Simulation summary

Crystal & Symmetry & Case & Method & −eΔφ across the fault, going toward the cation face (φ = electrostatic potential) [eV] \\
\hline
GaAs & F-43m & coherent twin boundary on (111), a rotation twin, under 2% compressive biaxial strain in the plane & PBEsol on r²SCAN geometries & -0.008 \\